compound, space group, method, result
C32H34N4O2, #2, r²SCAN+rVV10, mean Bader charge on carbon atoms 0.04 e; mean Bader charge on hydrogen atoms 0.04 e; mean Bader charge on oxygen atoms -0.55 e; mean Bader charge on nitrogen atoms -0.44 e
Y3Rh2Ir7, #166, DFT (r2SCAN), mean Bader charge on yttrium atoms 1.80 e; mean Bader charge on rhodium atoms -0.28 e; mean Bader charge on iridium atoms -0.69 e
CaFeAl11, #12, DFT (r2SCAN), mean Bader charge on calcium atoms 1.32 e; mean Bader charge on iron atoms -2.08 e; mean Bader charge on aluminum atoms 0.07 e
C8H10Br2Cl4N6O2Pd, #2, r²SCAN+rVV10, mean Bader charge on palladium atoms 0.65 e; mean Bader charge on carbon atoms 0.95 e; mean Bader charge on oxygen atoms -1.23 e; mean Bader charge on nitrogen atoms -1.32 e; mean Bader charge on hydrogen atoms 0.43 e; mean Bader charge on bromine atoms 0.03 e
Pt5SnSi, #123, DFT (r2SCAN), mean Bader charge on platinum atoms -0.57 e; mean Bader charge on tin atoms 1.23 e; mean Bader charge on silicon atoms 1.63 e
ErSI, Pmmn, r²SCAN+rVV10, mean Bader charge on erbium atoms 1.96 e; mean Bader charge on sulfur atoms -1.32 e; mean Bader charge on iodine atoms -0.64 e
Cs2CdH4, #62, DFT (r2SCAN), mean Bader charge on cesium atoms 0.80 e; mean Bader charge on cadmium atoms 0.50 e; mean Bader charge on hydrogen atoms -0.53 e
Ba2Np2O7, Imma, r²SCAN+U, mean Bader charge on barium atoms 1.61 e; mean Bader charge on neptunium atoms 2.70 e; mean Bader charge on oxygen atoms -1.23 e
C8H4F4N2O, P-1, r²SCAN+rVV10, mean Bader charge on carbon atoms 0.72 e; mean Bader charge on hydrogen atoms 0.20 e; mean Bader charge on oxygen atoms -1.26 e; mean Bader charge on nitrogen atoms -1.32 e; mean Bader charge on fluorine atoms -0.67 e
Cu2CoO3, #59, r²SCAN+U, mean Bader charge on copper atoms 1.12 e; mean Bader charge on cobalt atoms 1.38 e; mean Bader charge on oxygen atoms -1.21 e
Y8PdAg2, C2/m, DFT (r2SCAN), mean Bader charge on yttrium atoms 1.08 e; mean Bader charge on palladium atoms -3.13 e; mean Bader charge on silver atoms -2.76 e
C10H14S2, #15, r²SCAN+rVV10, mean Bader charge on carbon atoms -0.07 e; mean Bader charge on hydrogen atoms 0.06 e; mean Bader charge on sulfur atoms -0.04 e
Cs2Ag2Br5, P4/mmm, r²SCAN+rVV10, mean Bader charge on cesium atoms 0.85 e; mean Bader charge on silver atoms 0.58 e; mean Bader charge on bromine atoms -0.57 e
Cu3Ag, Pmmm, DFT (r2SCAN), mean Bader charge on copper atoms 0.04 e; mean Bader charge on silver atoms -0.13 e
InH3Br6, #148, r²SCAN+rVV10, mean Bader charge on indium atoms 1.53 e; mean Bader charge on hydrogen atoms 0.29 e; mean Bader charge on bromine atoms -0.40 e
BaPd2Zn2, #139, DFT (r2SCAN), mean Bader charge on barium atoms 1.27 e; mean Bader charge on palladium atoms -0.84 e; mean Bader charge on zinc atoms 0.20 e
Pd6Ag3Ga, #11, DFT (r2SCAN), mean Bader charge on palladium atoms -0.18 e; mean Bader charge on silver atoms 0.12 e; mean Bader charge on gallium atoms 0.73 e
Ru3P2, P-3m1, DFT (r2SCAN), mean Bader charge on ruthenium atoms 0.08 e; mean Bader charge on phosphorus atoms -0.12 e
La2Co2Zn15, R-3m, DFT (r2SCAN), mean Bader charge on lanthanum atoms 1.40 e; mean Bader charge on cobalt atoms -0.14 e; mean Bader charge on zinc atoms -0.17 e
AgPdIrO4, #74, DFT (r2SCAN), mean Bader charge on silver atoms 0.76 e; mean Bader charge on palladium atoms 0.93 e; mean Bader charge on iridium atoms 1.96 e; mean Bader charge on oxygen atoms -0.91 e
Sc2TiPt2In3, #38, DFT (r2SCAN), mean Bader charge on scandium atoms 1.58 e; mean Bader charge on titanium atoms 1.43 e; mean Bader charge on platinum atoms -1.82 e; mean Bader charge on indium atoms -0.32 e
Hf6CuSb2, P-62m, DFT (r2SCAN), mean Bader charge on hafnium atoms 0.95 e; mean Bader charge on copper atoms -1.97 e; mean Bader charge on antimony atoms -1.85 e
La4Ti9Si4O30, #12, r²SCAN+U, mean Bader charge on lanthanum atoms 2.24 e; mean Bader charge on titanium atoms 2.26 e; mean Bader charge on silicon atoms 3.33 e; mean Bader charge on oxygen atoms -1.42 e
α-molybdenum dichloride, -, r²SCAN+U+rVV10, mean Bader charge on molybdenum atoms 1.13 e; mean Bader charge on chlorine atoms -0.56 e